{"compound": "a-Al₂O₃ with a crystalline Be metal gate", "method": "DFT-r2SCAN", "remark": "a learned potential made the glass", "separated-electrode WF [eV]": 4.945, "unrelaxed W_sep [J/m^2]": 1.348}
{"compound": "a-HfSiO₄ with an Au metal gate", "method": "DFT-r2SCAN", "remark": "a learned potential made the glass", "separated-electrode WF [eV]": 5.119, "unrelaxed W_sep [J/m^2]": 0.215}
{"compound": "a-Al₂O₃ with a largely disordered IrZr metal gate, with 4.5 O/nm² at the interface", "method": "DFT-r2SCAN", "remark": "a learned potential made the glass", "separated-electrode WF [eV]": 3.777}
{"compound": "a-HfO₂ with a SbTl metal gate", "method": "DFT-r2SCAN", "remark": "a learned potential made the glass", "separated-electrode WF [eV]": 3.703, "unrelaxed W_sep [J/m^2]": 0.478}
{"compound": "crystalline Mo3AlN4 on amorphous HfSiO4", "method": "DFT-r2SCAN", "remark": "a learned potential made the glass", "separated-electrode WF [eV]": 3.483, "unrelaxed W_sep [J/m^2]": 1.480}
{"compound": "a-ZrO₂ with a crystalline Os metal gate, with 2 O/nm² at the interface", "method": "DFT-r2SCAN", "remark": "a learned potential made the glass", "separated-electrode WF [eV]": 5.591, "unrelaxed W_sep [J/m^2]": 1.481}
{"compound": "crystalline PtTa on amorphous Al2O3 with 2 O/nm² between them", "method": "DFT-r2SCAN", "remark": "a learned potential made the glass", "separated-electrode WF [eV]": 4.848, "unrelaxed W_sep [J/m^2]": 3.021}
{"compound": "a-HfO₂ with a Zr₃Au metal gate", "method": "DFT-r2SCAN", "remark": "a learned potential made the glass", "separated-electrode WF [eV]": 3.438, "unrelaxed W_sep [J/m^2]": 3.490}
{"compound": "a-HfO₂ with a largely disordered Tl₃Ir metal gate, with 4.5 O/nm² at the interface", "method": "DFT-r2SCAN", "remark": "a learned potential made the glass", "separated-electrode WF [eV]": 4.172}
{"compound": "a-Al₂O₃ with a crystalline Zr₃AlN₄ metal gate, with 7 O/nm² at the interface", "method": "DFT-r2SCAN", "remark": "a learned potential made the glass", "separated-electrode WF [eV]": 4.990}
{"compound": "crystalline Zr3HfN4 on amorphous ZrO2 with 7 O/nm² between them", "method": "DFT-r2SCAN", "remark": "a learned potential made the glass", "separated-electrode WF [eV]": 5.045}
{"compound": "crystalline AlRu on amorphous Al2O3 with 4.5 O/nm² between them", "method": "DFT-r2SCAN", "remark": "a learned potential made the glass", "separated-electrode WF [eV]": 4.924, "unrelaxed W_sep [J/m^2]": 2.261}
{"compound": "a-ZrO₂ with a largely disordered Tl₃Mo metal gate, with 7 O/nm² at the interface", "method": "DFT-r2SCAN", "remark": "a learned potential made the glass", "separated-electrode WF [eV]": 4.091}
{"compound": "a-Al₂O₃ with a crystalline MoZrN₂ metal gate, with 4.5 O/nm² at the interface", "method": "DFT-r2SCAN", "remark": "a learned potential made the glass", "separated-electrode WF [eV]": 5.134}
{"compound": "a-ZrO₂ with a crystalline Mo₃Ta metal gate, with 7 O/nm² at the interface", "method": "DFT-r2SCAN", "remark": "a learned potential made the glass", "separated-electrode WF [eV]": 4.643, "unrelaxed W_sep [J/m^2]": 3.167}
{"compound": "a-HfO₂ with a Hf₃Ga metal gate", "method": "DFT-r2SCAN", "remark": "a learned potential made the glass", "separated-electrode WF [eV]": 3.565, "unrelaxed W_sep [J/m^2]": 3.644}
{"compound": "a-Al₂O₃ with a SbW metal gate", "method": "DFT-r2SCAN", "remark": "a learned potential made the glass", "separated-electrode WF [eV]": 4.415, "unrelaxed W_sep [J/m^2]": 0.178}
{"compound": "a-ZrO₂ with a Fe₃Ta metal gate", "method": "DFT-r2SCAN", "remark": "a learned potential made the glass", "separated-electrode WF [eV]": 4.045, "unrelaxed W_sep [J/m^2]": 3.025}
{"compound": "a-ZrO₂ with a largely disordered HfLa metal gate, with 4.5 O/nm² at the interface", "method": "DFT-r2SCAN", "remark": "a learned potential made the glass", "separated-electrode WF [eV]": 2.953}
{"compound": "Al3Mo on amorphous HfO2", "method": "DFT-r2SCAN", "remark": "a learned potential made the glass", "separated-electrode WF [eV]": 4.151, "unrelaxed W_sep [J/m^2]": 1.788}
{"compound": "a-HfO₂ with a RhTc metal gate", "method": "DFT-r2SCAN", "remark": "a learned potential made the glass", "separated-electrode WF [eV]": 4.475, "unrelaxed W_sep [J/m^2]": 2.086}
{"compound": "Nb3Hf on amorphous HfO2", "method": "DFT-r2SCAN", "remark": "a learned potential made the glass", "separated-electrode WF [eV]": 3.669, "unrelaxed W_sep [J/m^2]": 3.702}
{"compound": "largely disordered AlNi on amorphous ZrO2 with 7 O/nm² between them", "method": "DFT-r2SCAN", "remark": "a learned potential made the glass", "separated-electrode WF [eV]": 5.188}
{"compound": "a-Al₂O₃ with a largely disordered IrLa metal gate, with 2 O/nm² at the interface", "method": "DFT-r2SCAN", "remark": "a learned potential made the glass", "separated-electrode WF [eV]": 2.818, "unrelaxed W_sep [J/m^2]": 3.181}